{"formula": "Y2Pd3Ga4", "sg": "Cmce", "xc": "r2SCAN", "Pd–Ga nearest-neighbor distance [angstrom]": 2.54, "Y–Pd nearest-neighbor distance [angstrom]": 3.03}
{"formula": "trigonal TlCuNpBr6 (thallium copper neptunium bromide)", "sg": "P-31c", "xc": "r2SCAN+U+rVV10", "Cu–Br nearest-neighbor distance [angstrom]": 2.68, "Np–Br nearest-neighbor distance [angstrom]": 2.77, "Tl–Br nearest-neighbor distance [angstrom]": 3.22}
{"formula": "škáchaite (CaCo(CO3)2)", "xc": "r2SCAN+U", "C–O nearest-neighbor distance [angstrom]": 1.29, "Co–O nearest-neighbor distance [angstrom]": 2.11, "Ca–O nearest-neighbor distance [angstrom]": 2.36}
{"formula": "monoclinic AgMoCl4 (silver molybdenum chloride)", "sg": "C2/c", "xc": "r2SCAN+U+rVV10", "Mo–Cl nearest-neighbor distance [angstrom]": 2.44, "Ag–Cl nearest-neighbor distance [angstrom]": 2.63}
{"formula": "orthorhombic Ga2ThBr6 (gallium thorium bromide)", "sg": "Pnnm", "xc": "r2SCAN+rVV10", "Th–Br nearest-neighbor distance [angstrom]": 2.85, "Ga–Br nearest-neighbor distance [angstrom]": 3.05}
{"formula": "monoclinic ScZr2TiN4 (scandium zirconium titanium nitride)", "sg": "P2/m", "xc": "r2SCAN", "Ti–N nearest-neighbor distance [angstrom]": 2.20, "Sc–N nearest-neighbor distance [angstrom]": 2.23, "Zr–N nearest-neighbor distance [angstrom]": 2.25}
{"formula": "orthorhombic PbSe (lead selenide)", "sg": "Cmcm", "xc": "r2SCAN+rVV10", "Pb–Se nearest-neighbor distance [angstrom]": 2.81}
{"formula": "trigonal Zr3NbGa2C2 (zirconium niobium gallium carbide)", "sg": "P3m1", "xc": "r2SCAN", "Nb–C nearest-neighbor distance [angstrom]": 2.22, "Zr–C nearest-neighbor distance [angstrom]": 2.28, "Nb–Ga nearest-neighbor distance [angstrom]": 2.86, "Zr–Ga nearest-neighbor distance [angstrom]": 2.95}
{"formula": "cubic La4Te3 (lanthanum telluride)", "sg": "I-43d", "xc": "r2SCAN+rVV10", "La–Te nearest-neighbor distance [angstrom]": 3.20}
{"formula": "tetragonal Y2MgRh4As3 (yttrium magnesium rhodium arsenide)", "sg": "P-4m2", "xc": "r2SCAN", "Rh–As nearest-neighbor distance [angstrom]": 2.36, "Mg–Rh nearest-neighbor distance [angstrom]": 2.62, "Y–Rh nearest-neighbor distance [angstrom]": 3.06}
{"formula": "CrFe5Al2", "sg": "I4/mmm", "xc": "r2SCAN", "Cr–Fe nearest-neighbor distance [angstrom]": 2.53, "Fe–Al nearest-neighbor distance [angstrom]": 2.53, "Fe–Fe nearest-neighbor distance [angstrom]": 2.53}
{"formula": "orthorhombic Sn3O4 (tin oxide)", "sg": "Pbam", "xc": "r2SCAN", "Sn–O nearest-neighbor distance [angstrom]": 2.06}
{"formula": "monoclinic Cr3FeAs4 (chromium iron arsenide)", "sg": "P2/m", "xc": "r2SCAN", "Cr–As nearest-neighbor distance [angstrom]": 2.55, "Fe–As nearest-neighbor distance [angstrom]": 2.55}
{"formula": "Hf3Cu2Ge3", "sg": "Cmcm", "xc": "r2SCAN", "Cu–Ge nearest-neighbor distance [angstrom]": 2.36, "Hf–Ge nearest-neighbor distance [angstrom]": 2.76}
{"formula": "hexagonal Nd2Fe12P7 (neodymium iron phosphide)", "sg": "P-6", "xc": "r2SCAN", "Fe–P nearest-neighbor distance [angstrom]": 2.19, "Nd–P nearest-neighbor distance [angstrom]": 2.91}
{"formula": "Ca6AgAl", "sg": "I4/mmm", "xc": "r2SCAN", "Ca–Ag nearest-neighbor distance [angstrom]": 3.22, "Ca–Al nearest-neighbor distance [angstrom]": 3.22, "Ca–Ca nearest-neighbor distance [angstrom]": 3.51}